Bi4CaO8Sr (Cm) by r2SCAN+D3(BJ) -> enthalpy of formation -1.9 eV per atom
BrClF2Sr2 (P4mm), lattice fixed to that of Ba2F2ClBr by MS2 -> calculated VBM–CBM gap 5.5 eV
PbSeSnTe3Zn2 (Pm), lattice fixed to that of SnPbCd2SeTe3 by DFT (LDA) -> calculated minimum direct band gap 0.313 eV
Zr2GaSi2 (C2/c) by DFT-r2SCAN -> enthalpy of formation -0.7 eV per atom